With LDA on r2SCAN+rVV10 geometries, we obtain for a free-standing (011) slab of monoclinic (P21/c) Hf<sub>0.5</sub>Zr<sub>0.5</sub>O<sub>2</sub> with 8 cation layers (interleaved Hf and Zr planes, top and bottom surfaces each with 4 H<sub>2</sub>O adsorbed per 38 Å² cell) (remark: not checked against measurements; some molecules are loosely bound and turn easily; sensitive to the arrangement of H) an absolute value of the vacuum-level discontinuity across the film of 0.06 eV.